Calculated properties

compound; space group; system; functional; rigidity modulus [GPa]; elastic modulus (E) [GPa]
CCr3Ga; Pm-3m; -; r2SCAN meta-GGA; 125.5; 292
Hf3Ni2Ti; Fmm2; -; DFT (PBE); 21; 60
Be3CuRu2; P-3m1; -; r2SCAN meta-GGA; 92; 242
S8V7; P-3m1; ISPIN = 1; DFT (PBE); 107; 257